cubic Ru6Hf2C in Fm-3m, no. 225
functional: MACE-MPA-0 (machine-learned potential)
shear modulus (Hill average): 90.10 GPa
Young's modulus (Hill average): 240.7 GPa
elastic constant C11: 318.7 GPa
elastic constant C12: 207.7 GPa
elastic constant C44: 124.7 GPa
Poisson's ratio (Hill average): 0.336

Ba2Au3Ge in Pmm2
functional: PET-MAD-S 1.6 (machine-learned potential)
shear modulus (Hill average): 21.51 GPa
Young's modulus (Hill average): 56.82 GPa
Poisson's ratio (Hill average): 0.321
longitudinal speed of sound in a polycrystal: 2.975 km/s
transverse speed of sound in a polycrystal: 1.528 km/s
elastic Debye temperature: 167.4 K

trigonal RhLi2O2F in P-3m1, no. 164
functional: PBEsol
shear modulus (Hill average): 46.85 GPa
Young's modulus (Hill average): 122.3 GPa
elastic constant C11: 203.3 GPa
elastic constant C12: 90.60 GPa
elastic constant C13: 57.27 GPa

monoclinic SiS2 in Cc, no. 9
functional: PET-OMAD-S (machine-learned potential)
shear modulus (Hill average): 17.52 GPa
Young's modulus (Hill average): 42.80 GPa
Poisson's ratio (Hill average): 0.221
longitudinal speed of sound in a polycrystal: 4.690 km/s
transverse speed of sound in a polycrystal: 2.806 km/s
elastic Debye temperature: 325.4 K

tetragonal Al7Ru in P4/mmm, no. 123
functional: PET-OMAD-S (machine-learned potential)
shear modulus (Hill average): 38.92 GPa
Young's modulus (Hill average): 103.7 GPa
elastic constant C11: 157.9 GPa
elastic constant C12: 78.77 GPa
elastic constant C13: 71.85 GPa
elastic constant C33: 167.3 GPa

rhombohedral CaAg4P2 in R-3m, no. 166
functional: PET-OMat-S (machine-learned potential)
shear modulus (Hill average): 20.62 GPa
Young's modulus (Hill average): 56.27 GPa
elastic constant C11: 119.9 GPa
elastic constant C12: 75.72 GPa
elastic constant C13: 40.91 GPa
elastic constant C33: 87.67 GPa

hexagonal Ag2Ba in P6/mmm, no. 191
functional: MACE-MPA-0 (machine-learned potential)
shear modulus (Hill average): 14.89 GPa
Young's modulus (Hill average): 38.22 GPa
elastic constant C11: 56.72 GPa
elastic constant C12: 29.12 GPa
elastic constant C13: 18.01 GPa
elastic constant C33: 34.22 GPa

monoclinic BiLiRbCs in P2_1/m, no. 11
functional: SevenNet-l3i5+D3(BJ) (machine-learned potential)
remark: doubtful: it relaxed to a cell whose proportions differ from the given one's by over 8%
shear modulus (Hill average): 6.97 GPa
Young's modulus (Hill average): 17.93 GPa
highest zone-centre vibration of the computed cell: 461.1 cm⁻¹
Poisson's ratio (Hill average): 0.286
longitudinal speed of sound in a polycrystal: 2.303 km/s
transverse speed of sound in a polycrystal: 1.260 km/s

ZrCuAuZn in F-43m
functional: MACE-MPA-0 (machine-learned potential)
shear modulus (Hill average): 22.78 GPa
Young's modulus (Hill average): 64.28 GPa
Poisson's ratio (Hill average): 0.411
longitudinal speed of sound in a polycrystal: 3.820 km/s
transverse speed of sound in a polycrystal: 1.487 km/s
elastic Debye temperature: 195.9 K

cubic Ir2ZnSe4 in Fd-3m, no. 227
functional: PET-OMAD-S (machine-learned potential)
shear modulus (Hill average): 37.43 GPa
Young's modulus (Hill average): 99.15 GPa
elastic constant C11: 142.0 GPa
elastic constant C12: 70.37 GPa
elastic constant C44: 38.54 GPa
Poisson's ratio (Hill average): 0.325

triclinic TaLa2NaS4O2 in P1, no. 1
functional: MACE-MPA-0+D3(BJ) (machine-learned potential)
remark: doubtful
shear modulus (Hill average): 25.41 GPa
Young's modulus (Hill average): 66.05 GPa
highest zone-centre vibration of the computed cell: 624.1 cm⁻¹
Poisson's ratio (Hill average): 0.300
longitudinal speed of sound in a polycrystal: 4.144 km/s
transverse speed of sound in a polycrystal: 2.216 km/s

Ba2SH2 in P-3m1
functional: SevenNet-0 (machine-learned potential)
shear modulus (Hill average): 13.68 GPa
Young's modulus (Hill average): 35.36 GPa
elastic constant C11: 42.74 GPa
elastic constant C12: 16.15 GPa
elastic constant C13: 22.43 GPa
elastic constant C33: 50.57 GPa